Calculated properties

Mg<sub>3</sub>Ir<sub>2</sub>Ag in #123 | DFT (PBEsol) | bulk resistivity × MFP, basal plane 12.41 10⁻¹⁶ Ω m² | (ρλ)_c 13.92 10⁻¹⁶ Ω m² | polycrystalline Poisson's ratio ν (Hill average) 0.290 | aggregate compressional wave velocity V<sub>P</sub> 4.393 km s⁻¹ | v<sub>t</sub> (polycrystal) 2.387 km s⁻¹ | θ<sub>D</sub> from elastic constants 317.8 K
YRu<sub>2</sub>Cu<sub>2</sub>C in #123 | DFT (PBEsol) | bulk resistivity × MFP, basal plane 12.11 10⁻¹⁶ Ω m² | (ρλ)_c 14.47 10⁻¹⁶ Ω m² | polycrystalline Poisson's ratio ν (Hill average) 0.355 | aggregate compressional wave velocity V<sub>P</sub> 5.674 km s⁻¹ | v<sub>t</sub> (polycrystal) 2.692 km s⁻¹ | θ<sub>D</sub> from elastic constants 372.6 K
V<sub>2</sub>ZnCu in #99, lattice fixed to that of V<sub>2</sub>AuCu | DFT (PBEsol) | bulk resistivity × MFP, basal plane 6.009 10⁻¹⁶ Ω m² | (ρλ)_c 18.28 10⁻¹⁶ Ω m²
Nb<sub>4</sub>MoAl in #123 | DFT (PBEsol) | bulk resistivity × MFP, basal plane 10.63 10⁻¹⁶ Ω m² | (ρλ)_c 22.52 10⁻¹⁶ Ω m² | polycrystalline Poisson's ratio ν (Hill average) 0.342 | aggregate compressional wave velocity V<sub>P</sub> 5.814 km s⁻¹ | v<sub>t</sub> (polycrystal) 2.848 km s⁻¹ | θ<sub>D</sub> from elastic constants 372.1 K
BaRh<sub>2</sub>Sn in #166 | DFT (PBEsol) | bulk resistivity × MFP, basal plane 9.535 10⁻¹⁶ Ω m²
MgAu<sub>3</sub> in #139 | DFT (r2SCAN) | bulk resistivity × MFP, basal plane 10.04 10⁻¹⁶ Ω m² | (ρλ)_c 8.609 10⁻¹⁶ Ω m²
V<sub>2</sub>CAl in #166, lattice fixed to that of V<sub>2</sub>CSn | DFT (PBEsol) | bulk resistivity × MFP, basal plane 10.63 10⁻¹⁶ Ω m² | (ρλ)_c 10.07 10⁻¹⁶ Ω m²
body-centered tetragonal In | DFT (r2SCAN) | bulk resistivity × MFP, basal plane 7.782 10⁻¹⁶ Ω m² | (ρλ)_c 6.933 10⁻¹⁶ Ω m²